{"compound": "α-cobalt", "space_group": "P63/mmc", "system": "isolated Zr solute atom", "method": "r²SCAN", "solution energy of Zr on the Co site [eV]": 0.87, "solution energy of Zr on the Co site at saturation [eV]": 1.82, "volume change per Zr atom substituting for Co [Å³]": 9.2}